First-principles data

r2SCAN+rVV10 run on wurtzite AlN with 16.7% Ca and 16.7% Zr on the cation sublattice, (0001) film, in-plane biaxial strain +3%, a single quasi-random Al32Ca8Zr8N48 configuration (remark: this method missed its lab check) finished: in-plane optical dielectric constant (perpendicular to c) = 5.17, ion-clamped dielectric constant parallel to c = 5.34